First-principles data

Sr$_7$Ca$_3$ (space group P$\bar{1}$, no. 2), (1 0 0) slab, 11.1 Å thick film by HSE06 (remark: doubtful) → density of states within about 0.2 eV of the Fermi level 1.125 states/eV per atom
Cu2Si (space group P-62m), neutral Cu vacancy (12-fold site), 27-atom cell by LDA → density of states within about 0.4 eV of the Fermi level 0.268 states/eV per atom
Hf$_2$TiVO$_8$ (space group Pmmm, no. 47), neutral antisite vanadium on the Hf sublattice (site 2 of 2), vs. pure elements, 36 atoms/cell by PBEsol → formation energy 3.33 eV
TaPt$_2$ (space group I4/mmm, no. 139), Al substitutional on Pt, substitution level 1/18 by r²SCAN (remark: doubtful: the average over energy may be far from the value at the Fermi level itself, and can even change the other way) → density of states within about 0.4 eV of the Fermi level 0.346 states/eV per atom
Ni$_5$Al (space group Pmmn, no. 59) by PBEsol (remark: without LO-TO splitting) → highest zone-center phonon frequency 350 cm-1
TiAlN$_2$ (space group R$\bar{3}$m, no. 166), (11$\bar{2}$0) slab, 7.2 Å thick film by r²SCAN → surface energy 3.06 J/m2
HoB$_{12}$ (space group Fm$\bar{3}$m, no. 225), (0 0 1) slab, 7.4 Å thick film by LDA+U+SOC → work function 5.45 eV; vs experiment: HoB12 (phase not stated): work function 4.43 eV (compact sample, effective value at 1900 K, thermionic emission)
Ni$_2$AgAl$_3$ (space group P3m1, no. 156), Cu substitutional on Ni (6-fold site), substitution level 1/8 by LDA (remark: doubtful: it includes the strain energy of another functional's geometry) → substitution energy 0.71 eV
FePtNi (space group C2, no. 5), (0 0 1) slab, 10.6 Å thick film by HSE06 (remark: doubtful: the run may have ended in a false, metastable or unconverged electronic or spin state) → net magnetic moment 1.54 μB/atom
T′-phase La$_2$CuO$_4$, Pb substitutional on Cu, substitution level 1/5 by vdW-DF3-opt2 (remark: doubtful: it includes the strain energy of another functional's geometry) → substitution energy -0.19 eV
RuCoCu (space group P$\bar{3}$m1, no. 164), (10$\bar{1}$0) slab, 6.7 Å thick film by PBEsol → mean distance to the nearest neighbour 2.423 Å, distance between the film's outermost nuclei 5.627 Å, shortest distance between two atoms 2.289 Å
AgZnInS$_3$ (space group P1, no. 1) by r²SCAN → volume 22.8 Å³/atom